Task: estimate the DFT-r2SCAN result for an O atom (bonded to 4 In; 2.76 Å from the defect) (the lower in coupling of 2 such) at an O vacancy (charge +2; the missing O was bonded to 4 In; nearest metals In at 2.3 Å, In at 2.4 Å, In at 2.5 Å, In at 2.8 Å and Zn at 3.4 Å) in amorphous oxide of In and Zn in the atomic ratio 2:1 (remark: such values missed their lab check; a learned potential made the glass).
Answer: ¹⁷O QCC (C_Q) -2.18 MHz and EFG asymmetry parameter η 0.54

Task: estimate the HSE06 on r²SCAN geometries result for an O atom (bonded to 3 In and 1 Ga; 3.87 Å from the defect) at interstitial H (charge -1; as H on metal; nearest metals In at 1.8 Å, In at 1.8 Å, Ga at 3.0 Å, Ga at 3.1 Å and In at 3.3 Å) in amorphous In-Ga oxide (In:Ga = 2:1) (remark: such values missed their lab check; a learned potential made the glass; usually not the lowest form at this charge).
Answer: ¹⁷O QCC (C_Q) -1.59 MHz

Task: estimate the DFT-r2SCAN result for an O atom (bonded to 3 Ga; 3.17 Å from the defect) at interstitial H (charge +1; as a hydroxyl; nearest metals Ga at 2.6 Å, Ga at 2.6 Å, In at 2.7 Å, Zn at 2.8 Å and Ga at 2.8 Å) in amorphous mixed oxide of indium, gallium and zinc in the atomic proportions 2:3:1 (remark: such values missed their lab check; a learned potential made the glass; includes a lasting rearrangement of the glass).
Answer: ¹⁷O QCC (C_Q) 5.48 MHz and EFG asymmetry parameter η 0.25

Task: estimate the LAK on r²SCAN geometries result for an O atom (bonded to 1 In and 2 Ga; 3.91 Å from the defect) at interstitial H (charge +1; as a hydroxyl; nearest metals Ga at 2.5 Å, Ga at 2.6 Å, Ga at 2.8 Å, Ga at 2.9 Å and In at 3.1 Å) in amorphous oxide of In and Ga in the atomic ratio 1:2 (remark: such values missed their lab check; a learned potential made the glass; includes a lasting rearrangement of the glass).
Answer: ¹⁷O QCC (C_Q) 4.88 MHz

Task: estimate the DFT-r2SCAN result for an O atom (bonded to 2 In and 1 Ga; 3.83 Å from the defect) at interstitial H (charge +1; as a hydroxyl; nearest metals Ga at 2.4 Å, Zn at 2.4 Å, Ga at 2.9 Å, Zn at 3.0 Å and In at 3.3 Å) in amorphous mixed oxide of indium, gallium and zinc in the atomic proportions 2:1:2 (remark: such values missed their lab check; a learned potential made the glass).
Answer: ¹⁷O QCC (C_Q) 5.83 MHz and EFG asymmetry parameter η 0.53

Q: What does HSE06 on r²SCAN geometries give for an O atom (bonded to 1 In and 3 Ga; 3.17 Å from the defect) at an O vacancy (charge +2; the missing O was bonded to 1 In, 1 Ga and 1 Zn; nearest metals Zn at 2.2 Å, In at 2.4 Å, Ga at 2.7 Å, Ga at 3.2 Å and Ga at 3.8 Å) in amorphous In-Ga-Zn oxide (In:Ga:Zn = 1:4:1) (remark: such values missed their lab check; a learned potential made the glass; the sign means little, as η is near 1)?
A: The ¹⁷O QCC (C_Q) is 2.39 MHz.

Task: estimate the HSE06 on r²SCAN geometries result for an O atom (bonded to 3 In; 3.56 Å from the defect) at interstitial H (charge -1; as H on metal; nearest metals In at 1.8 Å, In at 2.0 Å, Ga at 2.9 Å, In at 3.1 Å and In at 3.3 Å) in amorphous oxide of In and Ga in the atomic ratio 3:1 (remark: such values missed their lab check; a learned potential made the glass; usually not the lowest form at this charge).
Answer: ¹⁷O QCC (C_Q) 6.17 MHz

Task: estimate the LAK on r²SCAN geometries result for an O atom (bonded to 3 In and 1 Zn; 2.75 Å from the defect) at interstitial H (charge +1; as a hydroxyl; nearest metals Zn at 2.2 Å, Zn at 2.5 Å, In at 2.7 Å, In at 2.8 Å and Zn at 2.8 Å) in amorphous oxide of In and Zn in the atomic ratio 1:3 (remark: such values missed their lab check; a learned potential made the glass).
Answer: ¹⁷O QCC (C_Q) 2.02 MHz

Task: estimate the HSE06 on r²SCAN geometries result for an O atom (bonded to 4 In; 3.54 Å from the defect) at interstitial H (charge +1; as a hydroxyl; nearest metals Zn at 2.5 Å, In at 2.7 Å, In at 2.8 Å, In at 2.8 Å and In at 3.4 Å) in amorphous mixed oxide of indium, gallium and zinc in the atomic proportions 10:1:1 (remark: such values missed their lab check; a learned potential made the glass).
Answer: ¹⁷O QCC (C_Q) 1.68 MHz

Q: What does LAK on r²SCAN geometries give for an O atom (bonded to 2 Ga and 1 Zn at 1.83 to 2.01 Å) in amorphous oxide of Ga and Zn in the atomic ratio 1:1 (defect-free quenched configuration #6) (remark: such values missed their lab check; a learned potential made the glass; the sign means little, as η is near 1)?
A: The ¹⁷O QCC (C_Q) is 4.40 MHz.

Task: estimate the LAK on r²SCAN geometries result for an O atom (bonded to 4 Zn; 3.54 Å from the defect) at an O vacancy (charge +2; the missing O was bonded to 3 Zn; nearest metals Zn at 2.1 Å, Zn at 2.2 Å, Zn at 2.8 Å, Zn at 2.8 Å and Zn at 3.2 Å) in amorphous oxide of In and Zn in the atomic ratio 1:2 (remark: such values missed their lab check; a learned potential made the glass).
Answer: ¹⁷O QCC (C_Q) 2.14 MHz

Task: estimate the HSE06 on r²SCAN geometries result for an O atom (bonded to 2 In, 1 Ga and 1 Zn; 3.54 Å from the defect) at an O vacancy holding two H (charge +2; as one H on metal and a hydroxyl; the missing O was bonded to 2 In and 2 Ga; nearest metals Ga at 1.7 Å, In at 2.3 Å, In at 2.4 Å, Ga at 2.6 Å and In at 3.5 Å) in amorphous mixed oxide of indium, gallium and zinc in the atomic proportions 3:2:1 (remark: such values missed their lab check; a learned potential made the glass).
Answer: ¹⁷O QCC (C_Q) 3.12 MHz

Q: What does DFT-r2SCAN give for an O atom (bonded to 2 In, 1 Ga and 1 Zn; 3.89 Å from the defect) at an O vacancy holding one H (charge -1; as H on metal; the missing O was bonded to 2 In and 1 Zn; nearest metals In at 1.8 Å, In at 1.9 Å, Zn at 2.2 Å, Ga at 2.8 Å and Ga at 3.0 Å) in InGaZnO$_4$ (amorphous) (remark: such values missed their lab check; a learned potential made the glass; the structure isn't a minimum in HSE06; it may ionize in a larger cell; metals trap two of the electrons, and in HSE06 such forms are almost never as stable as charge +1)?
A: The ¹⁷O QCC (C_Q) is -2.87 MHz and the EFG asymmetry parameter η is 0.62.

Q: What does LAK on r²SCAN geometries give for an O atom (neighbours Ga at 1.85 Å (which has 4 O), Zn at 2.04 Å (4 O), In at 2.11 Å (5 O), Zn at 2.26 Å (4 O); 3.52 Å from the defect) at an O vacancy (charge +2; the missing O was bonded to 1 In, 1 Ga and 1 Zn; nearest metals Ga at 1.8 Å, Zn at 2.1 Å, In at 2.4 Å, Zn at 3.3 Å and In at 3.4 Å) in amorphous mixed oxide of indium, gallium and zinc in the atomic proportions 5:1:3 (remark: such values missed their lab check; a learned potential made the glass)?
A: The ¹⁷O QCC (C_Q) is -2.56 MHz and the EFG asymmetry parameter η is 0.80.

Q: What does LAK on r²SCAN geometries give for an O atom (bonded to 1 In and 3 Zn at 1.93 to 2.15 Å) in amorphous oxide of In and Zn in the atomic ratio 1:1 (defect-free quenched configuration #6) (remark: such values missed their lab check; a learned potential made the glass)?
A: The ¹⁷O QCC (C_Q) is 1.62 MHz.

Q: What does LAK on r²SCAN geometries give for an O atom (bonded to 2 In and 1 Ga at 1.82 to 2.19 Å) in amorphous oxide of In and Ga in the atomic ratio 1:5 (defect-free quenched configuration #5) (remark: such values missed their lab check; a learned potential made the glass)?
A: The ¹⁷O QCC (C_Q) is 4.48 MHz.

Task: estimate the HSE06 on r²SCAN geometries result for an O atom (bonded to 2 In and 2 Zn; 3.20 Å from the defect) at an O vacancy (charge +2; the missing O was bonded to 1 Ga and 3 Zn; nearest metals Zn at 1.7 Å, Ga at 2.3 Å, Ga at 2.6 Å, Zn at 2.8 Å and Zn at 2.8 Å) in amorphous In-Ga-Zn oxide (In:Ga:Zn = 1:3:6) (remark: such values missed their lab check; a learned potential made the glass; includes a lasting rearrangement of the glass).
Answer: ¹⁷O QCC (C_Q) 1.95 MHz

Task: estimate the LAK on r²SCAN geometries result for an O atom (bonded to 3 In; 2.55 Å from the defect) at an O vacancy holding one H (charge +1; as H on metal; the missing O was bonded to 4 In; nearest metals In at 2.1 Å, In at 2.2 Å, In at 2.2 Å, In at 2.4 Å and In at 3.8 Å) in amorphous In-Zn oxide (In:Zn = 5:1) (remark: such values missed their lab check; a learned potential made the glass; includes a lasting rearrangement of the glass).
Answer: ¹⁷O QCC (C_Q) 5.19 MHz

Q: What does HSE06 on r²SCAN geometries give for an O atom (bonded to 1 Ga and 2 Zn; 2.95 Å from the defect) at an O vacancy with one H 3.1 Å away (charge -1; as H on metal; the missing O was bonded to 2 Ga and 1 Zn; the metals nearest to the vacant site are In at 1.8 Å, Zn at 2.1 Å, Ga at 2.7 Å, In at 3.0 Å and Ga at 3.1 Å) in amorphous mixed oxide of indium, gallium and zinc in the atomic proportions 1:1:2 (remark: such values missed their lab check; a learned potential made the glass; it may ionize in a larger cell; metals trap two of the electrons, and in HSE06 such forms are almost never as stable as charge +1)?
A: The ¹⁷O QCC (C_Q) is 6.06 MHz.

Task: estimate the LAK on r²SCAN geometries result for an O atom (bonded to 2 Ga and 1 Zn; 2.79 Å from the defect) at interstitial H (charge -1; as a hydroxyl; nearest metals Zn at 2.4 Å, Zn at 2.4 Å, Ga at 2.8 Å, In at 2.9 Å and Ga at 3.0 Å) in amorphous mixed oxide of indium, gallium and zinc in the atomic proportions 2:1:1 (remark: such values missed their lab check; a learned potential made the glass; it may ionize in a larger cell; metals trap two of the electrons, and in HSE06 such forms are almost never as stable as charge +1).
Answer: ¹⁷O QCC (C_Q) 4.45 MHz

Task: estimate the DFT-r2SCAN result for an O atom (bonded to 1 Ga and 3 Zn; 3.15 Å from the defect) at an O vacancy holding one H (charge -1; as H on metal; the missing O was bonded to 1 Ga and 2 Zn; nearest metals Zn at 1.3 Å, Zn at 2.0 Å, Ga at 2.7 Å, Ga at 3.2 Å and Ga at 3.4 Å) in amorphous oxide of Ga and Zn in the atomic ratio 1:2 (remark: such values missed their lab check; a learned potential made the glass; metals trap two of the electrons, and in HSE06 such forms are almost never as stable as charge +1).
Answer: ¹⁷O QCC (C_Q) -3.85 MHz and EFG asymmetry parameter η 0.55

Task: estimate the DFT-r2SCAN result for an O atom (of a hydroxyl; neighbours Ga at 1.87 Å (which has 4 O), Ga at 1.98 Å (5 O); H at 0.983 Å; 0.98 Å from the defect) at interstitial H (charge +1; as a hydroxyl; nearest metals Ga at 2.4 Å, Ga at 2.5 Å, Ga at 2.8 Å, Ga at 3.0 Å and Ga at 3.1 Å) in amorphous Ga2O3 (remark: such values missed their lab check; a learned potential made the glass; includes a lasting rearrangement of the glass).
Answer: ¹⁷O QCC (C_Q) 6.49 MHz and EFG asymmetry parameter η 0.75

Task: estimate the HSE06 on r²SCAN geometries result for an O atom (bonded to 1 In, 1 Ga and 2 Zn; 2.95 Å from the defect) at an O vacancy holding two H (charge 0; as two H on metals; the missing O was bonded to 1 In, 1 Ga and 2 Zn; nearest metals Ga at 1.8 Å, Zn at 2.1 Å, In at 2.4 Å, Zn at 2.6 Å and Ga at 3.3 Å) in amorphous In-Ga-Zn oxide (In:Ga:Zn = 1:1:4) (remark: such values missed their lab check; a learned potential made the glass).
Answer: ¹⁷O QCC (C_Q) -2.65 MHz

Task: estimate the LAK on r²SCAN geometries result for an O atom (bonded to 2 In and 2 Zn; 2.47 Å from the defect) at an O vacancy with one H 2.0 Å away (charge -1; as H on metal; the missing O was bonded to 1 In, 1 Ga and 1 Zn; the metals nearest to the vacant site are Zn at 1.6 Å, Ga at 1.7 Å, In at 2.3 Å, Zn at 3.4 Å and In at 3.4 Å) in amorphous mixed oxide of indium, gallium and zinc in the atomic proportions 5:1:6 (remark: such values missed their lab check; a learned potential made the glass; it may ionize in a larger cell; metals trap two of the electrons, and in HSE06 such forms are almost never as stable as charge +1).
Answer: ¹⁷O QCC (C_Q) 3.81 MHz

Q: What does HSE06 on r²SCAN geometries give for an O atom (bonded to 4 In; 3.21 Å from the defect) at an O vacancy (charge 0; the missing O was bonded to 4 In; nearest metals In at 1.9 Å, In at 2.3 Å, In at 2.6 Å, In at 2.6 Å and In at 2.8 Å) in amorphous In-Ga-Zn oxide (In:Ga:Zn = 3:1:1) (remark: such values missed their lab check; a learned potential made the glass; it may ionize in a larger cell)?
A: The ¹⁷O QCC (C_Q) is 3.32 MHz.

Q: What does DFT-r2SCAN give for an O atom (bonded to 3 Ga; 2.99 Å from the defect) at an O vacancy (charge 0; the missing O was bonded to 3 Ga; nearest metals Ga at 1.5 Å, Ga at 1.5 Å, Ga at 2.0 Å, Ga at 3.2 Å and Zn at 3.3 Å) in amorphous oxide of Ga and Zn in the atomic ratio 5:1 (remark: such values missed their lab check; a learned potential made the glass)?
A: The ¹⁷O QCC (C_Q) is 4.43 MHz and the EFG asymmetry parameter η is 0.41.

Q: What does HSE06 on r²SCAN geometries give for an O atom (bonded to 2 Ga and 1 Zn; 3.00 Å from the defect) at an O vacancy (charge 0; the missing O was bonded to 3 Ga; nearest metals Ga at 1.4 Å, Ga at 1.6 Å, Ga at 2.0 Å, Zn at 3.4 Å and Ga at 3.5 Å) in amorphous Ga-Zn oxide (Ga:Zn = 2:1) (remark: such values missed their lab check; a learned potential made the glass)?
A: The ¹⁷O QCC (C_Q) is 6.21 MHz.

Task: estimate the HSE06 on r²SCAN geometries result for an O atom (bonded to 4 In; 2.95 Å from the defect) at an O vacancy (charge 0; the missing O was bonded to 2 In and 2 Zn; nearest metals In at 1.3 Å, Zn at 2.1 Å, In at 2.4 Å, Zn at 3.1 Å and Zn at 3.1 Å) in amorphous mixed oxide of indium, gallium and zinc in the atomic proportions 2:1:3 (remark: such values missed their lab check; a learned potential made the glass).
Answer: ¹⁷O QCC (C_Q) 3.35 MHz